Simulation summary

crystal, space group, method, spectral extent of optical hyperbolicity [eV], mean imaginary dielectric constant ε₂ due to interband transitions at wavelengths of 800 to 2500 nm
ZnAgBa, P-6m2, r²SCAN, 0.00, 28
In3PtPd2Sc3, P-62m, r²SCAN, 0.00, 27